Computed values

crystal  symmetry  system  method  remark  surface energy per unit area [J m⁻²]  measured
orthorhombic NbV intermetallic  Cmmm  (010) slab, 13.9 Å film  PBEsol  doubtful: it includes the strain energy of another functional's geometry  2.44  -
monoclinic Ta5Nb intermetallic  P2/m  (100) slab, 11.3 Å film  PET-OMat-S (machine-learned potential)  -  2.51  -
CdHg4S5  Imm2  (100) surface, 6.2 Å film  PET-OMat-S (machine-learned potential)  -  0.23  -
cubic Mg2Sn (111) surface  -  3.9 Å film  SevenNet-0 (machine-learned potential)  -  0.56  -
brookite (TiO2)  -  (010) slab, 4.6 Å film  LDA  -  1.09  TiO2 (brookite, Pbca): mean surface energy = 1 J/m² (calorimetry)
orthorhombic HfZr2N3 (hafnium zirconium nitride)  Immm  (010) slab, 4.5 Å film  r2SCAN  -  1.62  -
tetragonal ordered Al0.5In0.5N (110) surface  P4/mmm  4.4 Å film  PBEsol  -  0.88  -
LaCuCoGe2  I-4m2  (100) surface, 6.2 Å film  PET-OMat-S (machine-learned potential)  -  1.17  -
tetragonal ordered CdS0.5Se0.5 (110) surface  P4/mmm  5.5 Å film  LDA  -  0.36  -
tetragonal Ge1 Si1 W1 (110) surface  I4mm  9.3 Å film  PBE  -  1.92  -
orthorhombic Nb1 P1 S1 (001) surface  Immm  18.0 Å film  optB88-vdW  doubtful: it includes the strain energy of another functional's geometry  1.45  -
tetragonal ZrO2 (100) surface  -  9.0 Å film  PBE  -  1.45  ZrO2 (tetragonal, P42/nmc): mean surface energy = 0.9 J/m² (powder, nanostructure, surface enthalpy, nanocrystalline, area from XRD crystallite size, oxide melt solution calorimetry)
CsCl-type TiRu (110) surface  -  13.1 Å film  PBE  -  2.57  -
tetragonal MnFeCo2 intermetallic  P4mm  (110) slab, 6.9 Å film  r2SCAN  doubtful: it includes the strain energy of another functional's geometry  1.57  -
Zr2NiZnAl2  C2/m  (010) surface, 3.8 Å film  PET-OMat-S (machine-learned potential)  -  1.63  -
trigonal PdPtTe2 (palladium platinum telluride)  P-3m1  (11-20) slab, 10.5 Å film  PET-OMAD-S (machine-learned potential)  -  0.60  -
tetragonal PdNi2 intermetallic  I4/mmm  (101) slab, 12.9 Å film  PBE  -  1.83  -
orthorhombic CdHgZnTe3 (cadmium mercury zinc telluride)  Imm2  (010) slab, 6.7 Å film  PBEsol  -  0.27  -
tetragonal TiAg intermetallic  P4/nmm  (100) slab, 8.5 Å film  PBE  doubtful: it includes the strain energy of another functional's geometry  1.56  -
α-cristobalite GeO2 (001) surface  P41212  7.3 Å film  LDA  -  1.79  -
VMnC  I-4m2  (100) surface, 3.9 Å film  PBEsol  doubtful  2.23  -
anti-CdI2-type Ti2O (11-20) surface  P-3m1  4.4 Å film  PBEsol  -  2.31  -
CeAgSb2  P4/nmm  (100) surface, 8.7 Å film  r2SCAN  doubtful: it includes the strain energy of another functional's geometry  0.98  -
trigonal ordered Mg0.5Hg0.5O (11-20) surface  P3m1  5.1 Å film  PBEsol  -  0.71  -
In2Ga2AlP5  R3m  (11-20) surface, 6.0 Å film  r2SCAN  doubtful: it includes the strain energy of another functional's geometry  0.85  -
tetragonal Bi2 O2 S1 (100) surface  I4/mmm  5.7 Å film  LDA  -  1.03  -
beta-Si3N4 (0001) surface  -  7.3 Å film  PET-MAD-S 1.6 (machine-learned potential)  -  3.00  Si3N4 (phase not stated): mean surface energy = 1.8 J/m² (clean powder surface)
Pt2GeSi  Pmma  (100) surface, 7.5 Å film  PBEsol  doubtful: it includes the strain energy of another functional's geometry  1.02  -
tetragonal As1 Ba1 Cd1 F1 (100) surface  P4/nmm  4.4 Å film  PBEsol  -  0.63  -
ZrVSi  P4/nmm  (100) surface, 11.1 Å film  PBE  -  2.45  -
cubic Ta (110) surface  Im-3m  18.6 Å film  EAM (force field)  -  1.97  Ta (bcc, Im-3m): mean surface energy = 2.9 J/m² (value for 0 K)
cubic LiF (lithium fluoride)  Fm-3m  (001) slab, 5.9 Å film  SevenNet-0+D3(BJ) (machine-learned potential)  -  0.59  LiF (Fm-3m): surface energy = 0.34 J/m² (single crystal)